First-principles data

Q: What does transition-state theory on r2SCAN+rVV10 give for the reaction Si-O + HF → Si-F + H-O of one molecule with one Si-O bond in amorphous organosilicate dielectric (SiCOH) averaging 0.33 methyl groups per silicon atom (simulated as Si₃₀C₁₀O₅₅H₃₀) (one 1.63 Å bond chosen for a low-energy final state, first coordination shell 3 O + 1 C around the attacked Si and 2 Si around the leaving O, whose bond angle is 151°) (remark: not checked against measurements; the glass is a bond-switching model; may be several orders of magnitude too high; no tunnelling or back reaction)?
A: The log₁₀ k (k in s⁻¹, from the reactant complex, 25 °C) is 0.0 and the base-10 logarithm of the per-bond reaction rate in s⁻¹ under equilibrium with the gas phase (p = 1 bar, T = 25 °C) is -5.9.

Task: estimate the DFT-LDA result for polar Pca2₁ HfO₂ containing Ba on 6.25% of cation sites together with compensating O-site vacancies on 3.12% of O sites ((001) film, +2% biaxial strain, Hf₃₀Ba₂O₆₂ SQS cell, single domain, axis 1 = long axis, axis 3 ∥ P (fluorite reference)) (remark: not checked against measurements).
Answer: elastic constant C11 289 GPa, elastic constant C22 321 GPa, elastic constant C33 318 GPa, elastic constant C23 97 GPa, elastic constant C13 86 GPa and elastic constant C12 87 GPa

Task: estimate the DD-r2SCAN result for B on Si's site next to a vacancy of O in α-quartz SiO2 (P3221) (net spin 1 μB at charge 0 and 0 μB at charge -1) (remark: the pair isn't bound at some charges; such values missed their lab check).
Answer: photon energy of vertical emission on electron capture at charge 0, if radiative 1.49 eV, vertical excitation energy from the defect level to the CBM, initial charge state -1 6.64 eV, vertical emission energy for recombination of a valence band hole with the defect in charge state -1 3.94 eV and vertical excitation energy from the VBM to the defect level, initial charge state 0 9.09 eV

Task: estimate the LAK on r2SCAN geometries result for an In atom (bonded to 5 O; 3.61 Å from the defect) at an O vacancy holding one H (charge +1; as H on metal; the missing O was bonded to 2 In, 1 Ga and 1 Zn; nearest metals Ga at 1.9 Å, In at 2.4 Å, In at 2.5 Å, Zn at 2.6 Å and In at 3.4 Å) in amorphous In-Ga-Zn oxide (In:Ga:Zn = 3:1:1) (remark: such values missed their lab check, which had only other elements; a learned potential made the glass).
Answer: C_Q(¹¹⁵In) 154 MHz

Task: estimate the harmonic transition-state theory on RPBE//rev-vdW-DF2 result for the reaction CH3* → CH2* + H* on Al-terminated RuAl(100) precovered with 7.4 CH3 per nm² (supercell area of 1.07 nm²).
Answer: log10 of the reverse rate coefficient in s⁻¹ per surface site at 300 °C, for unit coverages of the reacting species 4.9

Q: What does TASK on r2SCAN+rVV10 geometries give for Ta-substituted 2H-WS₂ (P63/mmc, 3.12% of W replaced, N_Ta = 5.7×10²⁰ cm⁻³) (bulk layered compound, periodic impurities in the neutral charge state, lattice vectors from r2SCAN+rVV10 before doping, SOC off) (remark: not checked against measurements)?
A: The E_V − E_F is 0.336 eV and the E_C − E_F is 1.662 eV.

Q: What does r2SCAN+rVV10 on rescaled rev-vdW-DF2 geometries give for the (110) face of rhodium with one silicon atom incorporated substitutionally in its first atomic layer (remark: the same calculation in rev-vdW-DF2 missed its lab check on pure metals)?
A: The substitutional energy of Si at the Rh site (μ_Si and μ_Rh from the pure solids) is -2.41 eV and the impurity segregation energy, E(this site) − E(same site type 5.2 Å deep) is -0.95 eV.

Q: What does PBEsol ΔSCF on r2SCAN+rVV10 geometries give for a C atom (bonded to H, 2 C and Ru, and to Ru of the surface; one of 2 alike) of intact adsorbed (benzene)(1,3-cyclohexadiene)ruthenium on adsorbate-free Ru(0001) (surface coverage 0.99 nm⁻²) (remark: not checked against measurements; partly dissociated, with a bond stretched by over 18%; at best metastable, as a reacted form is lower)?
A: The core-level C 1s binding-energy shift (relative to C bonded to H, 2 C and Ru in gaseous Ru(C6H6)(chd), 1.41, 1.42 and 2.21 Å from its heavy neighbours, after adding the adsorbate-free surface's work function) is -0.88 eV.

Task: estimate the LAK on r2SCAN geometries result for an O atom (bonded to 3 In and 1 Zn; 3.34 Å from the defect) at an O vacancy (charge +2; the missing O was bonded to 1 In, 1 Ga and 1 Zn; nearest metals Zn at 2.3 Å, In at 3.3 Å, Ga at 3.3 Å and In at 3.6 Å) in low-density amorphous structure of InGaZnO₄ at 4.75 grams per cubic centimetre (remark: such values missed their lab check; a learned potential made the glass).
Answer: oxygen-17 quadrupolar coupling C_Q 2.46 MHz

Q: What does PBEsol on r2SCAN geometries give for dissolved Co in ZrN (Fm-3m) (rich limits set by the pure elements or spontaneous vacancies, ignoring other compounds) (remark: the same calculation in r2SCAN missed its lab check)?
A: The Zr-rich equilibrium activation enthalpy of diffusion via V_Zr, with its most stable site as the zero of energy is 7.68 eV, the Q (V_N mechanism, equilibrium, Zr-rich, from the most stable site) is 2.89 eV, the Q (V_Zr mechanism, equilibrium, N-rich, from the most stable site) is 2.53 eV and the N-rich equilibrium activation enthalpy of diffusion via V_N, with its most stable site as the zero of energy is 9.63 eV.

Q: What does r²SCAN give for a vacancy on the O sublattice in wurtzite BeO (lowest-energy configuration for each charge state) (remark: not checked against measurements)?
A: The relaxation volume for q = +2, E_F at the VBM is 5.6 Å3, the relaxation volume ΔV_rel of the +2 charge state, Fermi energy at the conduction band edge is 21.4 Å3, the sensitivity of the defect formation energy to biaxial tensile strain in the (001) plane, charge state +2, electron chemical potential at the VBM is -44 meV/% and the strain coefficient of the formation energy for uniaxial stress along [100], tension positive, charge state q = +2, E_F = VBM is -17 meV/%.

Q: What does r²SCAN give for vacancy-mediated migration of W in RuTi (Pm3̄m) (on the Ti sublattice, in a pair with one Ti vacancy)?
A: The Q_Bader(W), lowest-energy state is 0.62 e, the magnetic moment of W in the lowest-energy state is 0.0 μ_B, the ΔV_rel (ground state) is -5.6 Å3, the closest W-Ru contact in the lowest-energy structure is 2.59 Å and the closest W-Ti contact in the lowest-energy structure is 3.07 Å.